crystal  case  functional  remark  ΔG°(25 °C) [kJ mol⁻¹]
the aqueous conversion of [Pb(C2H7NO)(OH)]⁺ (distorted trigonal pyramidal, singlet, ligand bound by 1 alcohol OH and 1 amine N, protonated at coordinated alcohol O) to [Pb(C2H6NO)(H2O)]⁺ (trigonal pyramidal, singlet, ligand bound by 1 alcohol O and 1 amine N)  balanced by liquid water; ligand, in any protonation state: ethanolamine  PBE0-D3(BJ)/SMD//B3LYP-D4 with no outer waters  not checked against measurements  -3.4
aqueous conversion of [Cu(H2O2)(O2)(H2O)4]⁺ (octahedral, triplet, ligand bound by 1 O and 1 OH, protonated at O and coordinated O) to [Cu(H2O2)(O2)(H2O)3]⁺ (square pyramidal, triplet, ligand bound by 1 O and 1 OH, protonated at O and coordinated O)  balanced by liquid water; ligand, in any protonation state: peroxide  LC-ωPBE-D3(BJ)/SMD//B3LYP-D4 with no outer waters  not checked against measurements; a ligand is largely a radical, so the oxidation state is only formal  0.7
aqueous conversion of [In(CH2N5)2(OH)(H2O)3] (distorted octahedral, singlet, ligand bound by 2 ring N) to [In(CH2N5)(CH3N5)(OH)2(H2O)2] (octahedral, singlet, ligand bound by 2 ring N, protonated at ring N)  balanced by liquid water; ligand, in any protonation state: 5-aminotetrazolate  r2SCAN-D4/SMD//B3LYP-D4 with no outer waters  not checked against measurements  -6.6
aqueous conversion of [SbBr(OH)2(H2O)] (seesaw, singlet) to [SbBr(OH)2] (trigonal pyramidal, singlet)  balanced with H2O(l)  r2SCAN-D4/SMD//B3LYP-D4 with no outer waters  not checked against measurements  -3.0
aqueous conversion of [Rh(C2H7NO)(H2O)4]³⁺ (octahedral, singlet, ligand bound by 1 alcohol OH and 1 amine N, protonated at coordinated alcohol O) to [Rh(C2H7NO)(H2O)5]³⁺ (octahedral, singlet, ligand bound by 1 amine N, protonated at alcohol O)  balanced by liquid water; ligand, in any protonation state: ethanolamine  PBE0-D3(BJ)/SMD//B3LYP-D4 with no outer waters  not checked against measurements; a structure keeps a stray imaginary mode  12.0
aqueous conversion of [Pb(C3H2O4)(OH)(H2O)2]⁻ (distorted seesaw, singlet, ligand bound by 1 carboxyl O) to [Pb(C3H2O4)(OH)(H2O)]⁻ (trigonal pyramidal, singlet, ligand bound by 1 carboxyl O)  balanced by liquid water; ligand, in any protonation state: malonate  LC-ωPBE-D3(BJ)/SMD//B3LYP-D4 with no outer waters  not checked against measurements  -3.3
aqueous conversion of [Sc(H2PO4)2(H2O)4]⁺ (octahedral, singlet, ligand bound by 2 phosphoryl O, protonated at phosphoryl O ×4) to [Sc(H2PO4)2(H2O)4]⁺ (pentagonal bipyramidal, singlet, ligand bound by 3 phosphoryl O, protonated at phosphoryl O ×4)  ligand, in any protonation state: phosphate  r2SCAN-D4/SMD//B3LYP-D4 with no outer waters  not checked against measurements  5.1
aqueous conversion of [Cd(C2HO4)(H2O)5]⁺ (octahedral, singlet, ligand bound by 1 carboxyl O, protonated at carboxyl O) to [Cd(C2HO4)(H2O)4]⁺ (octahedral, singlet, ligand bound by 2 carboxyl O, protonated at carboxyl O)  balanced by liquid water; ligand, in any protonation state: oxalate  r2SCAN-D4/SMD//B3LYP-D4 with no outer waters  not checked against measurements  -0.5
aqueous conversion of [Si(C3H2O4)2(OH)2]²⁻ (octahedral, singlet, ligand bound by 4 carboxyl O) to [Si(C3H2O4)2(OH)2]²⁻ (trigonal bipyramidal, singlet, ligand bound by 3 carboxyl O)  ligand, in any protonation state: malonate  LC-ωPBE-D3(BJ)/SMD//B3LYP-D4 with no outer waters  not checked against measurements  12.4
reaction [InBr2(H2O)4]⁺ (octahedral, singlet) → [InBr2(H2O)3]⁺ (trigonal bipyramidal, singlet) in water  balanced with H2O(l)  ωB97M-V/SMD//B3LYP-D4 with no outer waters  not checked against measurements  18.0
the aqueous conversion of [Ta(C4H3O6)(OH)4]²⁻ (distorted octahedral, singlet, ligand bound by 1 alcohol O and 1 carboxyl O, protonated at alcohol O) to [TaO(C4H3O6)(OH)2]²⁻ (octahedral, singlet, ligand bound by 1 alcohol O and 2 carboxyl O, protonated at alcohol O)  balanced by liquid water; ligand, in any protonation state: L-tartrate  r2SCAN-D4/SMD//B3LYP-D4 with no outer waters  not checked against measurements  -3.6
aqueous conversion of [Bi(C2H3O2)2(H2O)5]⁺ (distorted dodecahedral, singlet, ligand bound by 3 carboxyl O) to [Bi(C2H3O2)2(H2O)4]⁺ (dodecahedral, singlet, ligand bound by 4 carboxyl O)  balanced by liquid water; ligand, in any protonation state: acetate  ωB97M-V/SMD//B3LYP-D4 with no outer waters  not checked against measurements  -13.7
aqueous conversion of [TaO(HPO4)(OH)3(H2O)]²⁻ (distorted octahedral, singlet, ligand bound by 1 phosphoryl O, protonated at phosphoryl O) to [TaO(HPO4)(OH)3]²⁻ (octahedral, singlet, ligand bound by 2 phosphoryl O, protonated at phosphoryl O)  balanced by liquid water; ligand, in any protonation state: phosphate  r2SCAN-D4/SMD//B3LYP-D4 with no outer waters  not checked against measurements  12.1
aqueous conversion of [Au(C10H13N2O8)(OH)]⁻ (square planar, singlet, ligand bound by 1 amine N and 2 carboxyl O, protonated at carboxyl O) to [Au(C10H12N2O8)]⁻ (square planar, singlet, ligand bound by 2 amine N and 2 carboxyl O)  balanced by liquid water; ligand, in any protonation state: ethylenediaminetetraacetate  ωB97M-V/SMD//B3LYP-D4 with 12 explicit outer waters and a learned potential's vibrations  not checked against measurements; unsure by about 10 kJ/mol  33.0
aqueous conversion of [ScBr(H2O)5]²⁺ (octahedral, singlet) to [ScBr(H2O)7]²⁺ (square antiprismatic, singlet)  balanced with H2O(l)  r2SCAN-D4/SMD//B3LYP-D4 with no outer waters  not checked against measurements  9.9
aqueous conversion of [Fe(H3SiO4)2(H2O)4] (octahedral, quintet, ligand bound by 2 O, protonated at O ×6) to [Fe(H3SiO4)2(H2O)3] (trigonal bipyramidal, quintet, ligand bound by 2 O, protonated at O ×6)  balanced by liquid water; ligand, in any protonation state: silicate  ωB97M-V/SMD//B3LYP-D4 with 12 explicit outer waters and a learned potential's vibrations  not checked against measurements; unsure by about 10 kJ/mol  10.0
aqueous conversion of [MoO2(C2HO4)2(H2O)] (distorted octahedral, singlet, ligand bound by 3 carboxyl O, protonated at carboxyl O ×2) to [MoO2(C2HO4)2(H2O)2] (octahedral, singlet, ligand bound by 2 carboxyl O, protonated at carboxyl O ×2)  balanced by liquid water; ligand, in any protonation state: oxalate  r2SCAN-D4/SMD//B3LYP-D4 with no outer waters  not checked against measurements  16.9
aqueous conversion of [RuO2(C2O4)(H2O)] (trigonal bipyramidal, triplet, ligand bound by 2 carboxyl O) to [RuO(C2O4)(OH)2] (trigonal bipyramidal, singlet, ligand bound by 2 carboxyl O)  balanced by liquid water; ligand, in any protonation state: oxalate  ωB97M-V/SMD//B3LYP-D4 with 12 explicit outer waters and a learned potential's vibrations  not checked against measurements; unsure by about 10 kJ/mol  31.0
aqueous conversion of [PbBr(H2O)4]⁺ (roughly square pyramidal, singlet) to [PbBr(H2O)2]⁺ (trigonal pyramidal, singlet)  balanced with H2O(l)  ωB97M-V/SMD//B3LYP-D4 with no outer waters  not checked against measurements  -6.2
aqueous conversion of [TeO(C3H3O4)2(OH)3]⁻ (octahedral, singlet, ligand bound by 2 carboxyl O, protonated at carboxyl O ×2) to [TeO(C3H2O4)(C3H3O4)(OH)2]⁻ (octahedral, singlet, ligand bound by 3 carboxyl O, protonated at carboxyl O)  balanced by liquid water; ligand, in any protonation state: malonate  LC-ωPBE-D3(BJ)/SMD//B3LYP-D4 with no outer waters  not checked against measurements  -0.8
the aqueous conversion of [Ce(HO2)(O2)(H2O)5]⁺ (roughly capped square antiprismatic, singlet, ligand bound by 3 O and 1 OH, protonated at coordinated O) to [Ce(HO2)(O2)(H2O)4]⁺ (dodecahedral, singlet, ligand bound by 3 O and 1 OH, protonated at coordinated O)  balanced by liquid water; ligand, in any protonation state: peroxide  r2SCAN-D4/SMD//B3LYP-D4 with no outer waters  not checked against measurements  -1.0
aqueous conversion of [Hf(C6H4O2)2(OH)(H2O)2]⁻ (pentagonal bipyramidal, singlet, ligand bound by 4 phenolic O) to [Hf(C6H4O2)(C6H5O2)(OH)2(H2O)]⁻ (octahedral, singlet, ligand bound by 3 phenolic O, protonated at phenolic O)  balanced by liquid water; ligand, in any protonation state: catecholate  LC-ωPBE-D3(BJ)/SMD//B3LYP-D4 with no outer waters  not checked against measurements  7.5
aqueous conversion of [Zn(C6H6NO6)(H2O)2]⁻ (octahedral, singlet, ligand bound by 1 amine N and 3 carboxyl O) to [Zn(C6H6NO6)(H2O)]⁻ (trigonal bipyramidal, singlet, ligand bound by 1 amine N and 3 carboxyl O)  balanced by liquid water; ligand, in any protonation state: nitrilotriacetate  ωB97M-V/SMD//B3LYP-D4 with 12 explicit outer waters and a learned potential's vibrations  not checked against measurements; unsure by about 10 kJ/mol  11.0
aqueous conversion of [Ru(C10H13N2O8)(H2O)] (octahedral, doublet, ligand bound by 2 amine N and 3 carboxyl O, protonated at carboxyl O) to [Ru(C10H13N2O8)] (octahedral, doublet, ligand bound by 2 amine N and 4 carboxyl O, protonated at carboxyl O)  balanced by liquid water; ligand, in any protonation state: ethylenediaminetetraacetate  ωB97M-V/SMD//B3LYP-D4 with no outer waters  not checked against measurements  11.0
aqueous conversion of [Zr(C2H3O2)2(H2O)4]²⁺ (dodecahedral, singlet, ligand bound by 4 carboxyl O) to [Zr(C2H3O2)2(H2O)5]²⁺ (tricapped trigonal prismatic, singlet, ligand bound by 4 carboxyl O)  balanced by liquid water; ligand, in any protonation state: acetate  PBE0-D3(BJ)/SMD//B3LYP-D4 with no outer waters  not checked against measurements  21.9
aqueous conversion of [Bi(CH3N5)(OH)2(H2O)3]⁺ (distorted octahedral, singlet, ligand bound by 1 ring N, protonated at ring N) to [Bi(CH3N5)(OH)2(H2O)]⁺ (seesaw, singlet, ligand bound by 1 ring N, protonated at ring N)  balanced by liquid water; ligand, in any protonation state: 5-aminotetrazolate  r2SCAN-D4/SMD//B3LYP-D4 with no outer waters  not checked against measurements  -13.8
the aqueous conversion of [RuO2(C3H3O4)(OH)(H2O)] (trigonal bipyramidal, triplet, ligand bound by 1 carboxyl O, protonated at carboxyl O) to [RuO2(C3H4O4)(OH)2] (trigonal bipyramidal, singlet, ligand bound by 1 carboxyl O, protonated at carboxyl O ×2)  balanced by liquid water; ligand, in any protonation state: malonate  ωB97M-V/SMD//B3LYP-D4 with no outer waters  not checked against measurements  19.5
aqueous conversion of [Ca(SO4)(H2O)7] (square antiprismatic, singlet, ligand bound by 1 sulfuryl O) to [Ca(SO4)(H2O)5] (capped trigonal prismatic, singlet, ligand bound by 2 sulfuryl O)  balanced by liquid water; ligand, in any protonation state: sulfate  ωB97M-V/SMD//B3LYP-D4 with 12 explicit outer waters and a learned potential's vibrations  not checked against measurements; unsure by about 10 kJ/mol  10.0
aqueous conversion of [Y(H3SiO4)2(H2O)6]⁺ (dodecahedral, singlet, ligand bound by 2 O, protonated at O ×6) to [Y(H3SiO4)2(H2O)5]⁺ (pentagonal bipyramidal, singlet, ligand bound by 2 O, protonated at O ×6)  balanced by liquid water; ligand, in any protonation state: silicate  r2SCAN-D4/SMD//B3LYP-D4 with no outer waters  not checked against measurements  3.8
aqueous conversion of [Ru(C10H12N2O8)(H2O)]²⁻ (octahedral, singlet, ligand bound by 2 amine N and 3 carboxyl O) to [Ru(C10H12N2O8)]²⁻ (octahedral, singlet, ligand bound by 2 amine N and 4 carboxyl O)  balanced by liquid water; ligand, in any protonation state: ethylenediaminetetraacetate  r2SCAN-D4/SMD//B3LYP-D4 with no outer waters  not checked against measurements  -11.6
the aqueous conversion of [TiF(OH)2(H2O)3] (octahedral, doublet) to [TiF(OH)2(H2O)2] (trigonal bipyramidal, doublet)  balanced by liquid water  LC-ωPBE-D3(BJ)/SMD//B3LYP-D4 with no outer waters  not checked against measurements  -1.7
aqueous conversion of [VO(HPO4)(H2O)4] (distorted octahedral, doublet, ligand bound by 1 phosphoryl O, protonated at phosphoryl O) to [VO(HPO4)(H2O)3] (octahedral, doublet, ligand bound by 2 phosphoryl O, protonated at phosphoryl O)  balanced by liquid water; ligand, in any protonation state: phosphate  LC-ωPBE-D3(BJ)/SMD//B3LYP-D4 with no outer waters  not checked against measurements  -3.7